First-principles data

| Compound | Functional | Remark | Constant-volume specific heat (harmonic approximation, 100 K) [kJ/(kg K)] | Constant-volume specific heat (harmonic approximation, 150 K) [kJ/(kg K)] | Constant-volume specific heat (harmonic approximation, 200 K) [kJ/(kg K)] | Constant-volume specific heat (harmonic approximation, 250 K) [kJ/(kg K)] | Constant-volume specific heat (harmonic approximation, 300 K) [kJ/(kg K)] | Constant-volume specific heat (harmonic approximation, 400 K) [kJ/(kg K)] |
|---|---|---|---|---|---|---|---|---|
| a-Ni54Si34B12 | r2SCAN | a learned potential made the glass | 0.248 | 0.359 | 0.428 | 0.472 | 0.500 | 0.533 |